Simulation summary

compound	system	method	remark	minimum Co-Co interatomic distance in the cluster [Å]	nearest-neighbour distance to surface O [Å]	sum of the Bader charges of the cluster atoms [e]	net spin magnetisation of the cluster by Hirshfeld partitioning [Bohr magnetons]	cluster–support adhesion energy, E_adh (gas-phase cluster fixed in the adsorbed geometry as reference, positive for binding) [eV]
a 5-atom Co cluster on bare wurtzite ZnO(10-10)	lowest flat-lying form	r²SCAN+rVV10	-	2.09	1.88	1.05	10.6	7.63
cluster of 5 Co atoms on the bare IrO₂(110) surface	lowest heaped or upright form	r²SCAN+rVV10	the thin slab distorts	2.27	1.88	2.49	11.0	12.33
Co_4 on OH-covered monoclinic HfO₂(1̄11) (terminal OH: 2.3 nm⁻², bridging OH: 2.3 nm⁻²)	lowest heaped or upright form	r²SCAN+rVV10	-	2.23	1.87	0.36	6.5	4.59